1. Na2MnTeO6 (space group R3), Cr substituting for Mn, 1 in 4: r2SCAN+rVV10 (remark: doubtful: the run may have ended in a false, metastable or unconverged electronic or spin state) energy of substitution 0.17 eV
2. hexagonal CaMg6La (space group No. 187), Ag_Mg center (site 1 of 2), 1 in 36: DFT (PBEsol) energy of substitution -0.29 eV
3. hexagonal CsLuTe2 (space group No. 194), (11-20) slab, 11.0 Å film: optB88-vdW (remark: doubtful: it includes the strain energy of another functional's geometry) surface energy per unit area 0.50 J m-2
4. Hf2C (space group R-3m), (11-20) surface, 6.5 Å film: r2SCAN meta-GGA work function 3.35 eV